When Ta(NtBu)(NEt2)3 adsorbed on Si0.5Ge0.5(100), with OH on each dimer's Si and H on its Ge, on alternate sides of the row (0.41 intact molecules per nm²) is calculated with RPBE-D3//r²SCAN+rVV10 (remark: not checked against measurements; one random arrangement of the alloy), the E_ads (negative for stable adsorption) is -1.09 eV.

We ran LDA on an α-In2Se3-type monolayer of Al2O3 (relaxed from a polar start, fourfold metal below and sixfold above) (remark: not checked against measurements; another form is lower than the polar one) and found that its unit cell length a is 2.906 Å, its thickness between the outermost atomic planes is 4.22 Å, its height of the central anion above the average metal height is 0.212 Å, its vertical electric polarisation P_2D (upwards taken as positive) is -35.51 pC/m and its step in the planar-averaged electrostatic potential, upper vacuum minus lower is -4.011 V.